Computed values

Formula; Space group; Case; Method; Remark; Result
LaAgSeTe; R-3m; -; optB88-vdW; -; calculated minimum direct band gap 1.423 eV
In5GaP4As2; P3m1; -; PET-MAD-S 1.6 (machine-learned potential); -; "G_VRH 30.05 GPa; Hill-averaged Young's modulus 77.81 GPa; C11 107.3 GPa; C12 42.87 GPa; C13 35.78 GPa; C33 124.7 GPa"
Pb2Sn2Se3Te; Cm; -; HSE06; -; average volume per atom 30 Å3/atom
intermetallic Ti3MoIr2; Cmmm; +0.5% biaxial strain in the (001) plane; r²SCAN+SOC; -; average volume per atom 15 Å3/atom
TiMnTe4; P-3m1; at 1 GPa; r²SCAN+rVV10; without LO-TO splitting; top zone-centre optical mode 278 cm-1
rubidium cadmium fluoride Rb2CdF4; I4/mmm; +1.6% biaxial strain in the (001) plane, other dimensions held; r²SCAN; -; "lowest optical-branch frequency at the BZ center (negative for an imaginary mode) 49.60 cm-1; one-third of the trace of the high-frequency dielectric tensor 2.131; static refractive index n(0) averaged over directions 1.460; refractive index difference n_e − n_o -0.003"
Rb2KTeH; P4/mmm; -; r²SCAN+D3(BJ)-ATM; without LO-TO splitting; top zone-centre optical mode 722 cm-1
K5AgO2Po; P4/mmm; -; GGA-PBEsol; -; "C13 14.79 GPa; C33 48.00 GPa; C44 7.56 GPa; Poisson's ratio from the Hill-averaged bulk and shear moduli 0.296; longitudinal sound velocity v_l (polycrystalline) 3.331 km s⁻¹; S-wave velocity of the polycrystalline material 1.792 km s⁻¹"
Pb3ZnS4; Amm2; -; GGA-PBEsol; -; directional harmonic mean hole mass ⟨1/m_h*⟩⁻¹ 0.222 m_0
intermetallic Hf2RuZn; P4/mmm; -; HSE06; -; average volume per atom 17 Å3/atom
Cu4Sn2Se3STe2; P1; -; MACE-MPA-0+D3(BJ) (machine-learned potential); -; "G_VRH 17.34 GPa; Hill-averaged Young's modulus 47.37 GPa; Poisson's ratio from the Hill-averaged bulk and shear moduli 0.366; longitudinal sound velocity v_l (polycrystalline) 3.731 km s⁻¹; S-wave velocity of the polycrystalline material 1.716 km s⁻¹; elastic Debye temperature θ_D 199.9 K"
indium aluminum nitride InAlN2; P3m1; -; r²SCAN; -; average volume per atom 13 Å3/atom